Computed values

| crystal | symmetry | case | theory | vacuum work function [eV] | experiment |
|---|---|---|---|---|---|
| Ba2N | R-3m | (11-20) surface, 3.9 Å film | DFT-PBEsol | 1.76 | - |
| FeCoNi | I4mm | (100) surface, 4.9 Å film | DFT-PBEsol | 4.54 | - |
| NbSiC2(10-10) surface | #186 | 13.9 Å film | DFT-PBEsol | 4.75 | - |
| Pt2GeSi | - | (010)-cut slab, about 12 Å thick (on the ordered crystal's own axes), with Pb for the outermost Ge | DFT-PBE | 4.06 | - |
| HfSi | - | (100)-cut slab, about 10 Å thick, with Ti for the outermost Hf | DFT-PBEsol | 3.18 | - |
| WAl4(110) surface | #87 | 13.9 Å film | DFT-PBE | 4.00 | - |
| TiNb4AlC2(11-20) surface | #187 | 6.1 Å film | vdW-DF-cx | 3.15 | - |
| FeCoB(110) surface | #69 | 3.5 Å film | DFT-PBEsol | 4.48 | - |
| WGeSi(001) surface | #63 | 9.2 Å film | DFT-PBEsol | 4.49 | - |
| NbC(110) surface | #216 | 8.5 Å film | DFT-r2SCAN | 3.96 | NbC (Fm-3m): work function = 3.8 eV |
| AuIn(110) surface | #123 | 13.4 Å film | DFT-PBE | 4.30 | - |
| MoGeSi(110) surface | #107 | 6.9 Å film | DFT (LDA) | 4.61 | - |
| CaN2 | - | (100) film, about 9 Å thick, with Mg for the outermost Ca | DFT-PBE | 2.91 | - |
| InSn(10-10) surface | #194 | 8.0 Å film | DFT-PBE | 4.06 | - |
| HfWC(11-20) surface | #156 | 6.2 Å film | DFT-PBEsol | 3.50 | - |
| Ti2MoAl(110) surface | #225 | 6.7 Å film | DFT-PBE | 4.53 | - |